DFT results

amorphous InGaZnO4 cooled from the melt at 3 K/ps, O atom (bonded to 1 In, 1 Ga and 1 Zn; 3.65 Å from the defect) at an O vacancy (charge 0; the missing O was bonded to 1 In, 1 Ga and 1 Zn; nearest metals Ga at 1.5 Å, Zn at 1.8 Å, In at 1.8 Å, In at 3.4 Å and Zn at 3.4 Å) by HSE06 on r2SCAN geometries (remark: such values missed their lab check; a learned potential made the glass) => ¹⁷O C_Q 3.56 MHz